Simulation summary

compound & space group & case & functional & average volume per atom [A^3/atom] \\
\hline
PbSiGe$_{6}$ & I-4 & ε$_{biax}$ = +2% in the (001) plane & DFT-PBEsol & 25 \\
Cu$_{2}$Al$_{3}$ & P-3m1 & - & DFT (LDA) & 14 \\
rock-salt MgSe & Fm-3m & -2.25% uniaxial strain along [111] & DFT-PBEsol & 20 \\
Pt$_{2}$Ni$_{4}$AlGe$_{5}$ & I4/mmm & - & r2SCAN+rVV10 & 13 \\
V$_{5}$Si & R-3m & - & DFT (r2SCAN) & 13 \\
Ti4CuHg3 & I4/mmm & - & hybrid DFT (HSE06) & 18 \\
Au$_{3}$Cu$_{5}$ & Cmmm & ε$_{biax}$ = -1.2% in the (001) plane & MACE-MPA-0 (machine-learned potential) & 14 \\
chalcopyrite-type CuPN$_{2}$ & - & - & GAM & 10 \\
MgHfNi$_{2}$ & Fm-3m & - & AM05 & 14 \\
ZrRuCoGa & F-43m & - & WC & 14 \\
Mg$_{2}$LaS$_{3}$ & P-3m1 & - & hybrid DFT (HSE06) & 20 \\
AlInO$_{2}$ & I4mm & uniaxially strained by +2% along [110] & MACE-MPA-0 (machine-learned potential) & 16 \\